Task: estimate the PET-MAD (a learned potential) result for P migration along the Si³⁺–O–Si⁴⁺ bridge at the Si(001)/SiO2 interface (model B, across site 10, ∠Si–O–Si = 138°).
Answer: total-energy change for the migration step 0.0303 eV and energy barrier for the hop 1.03 eV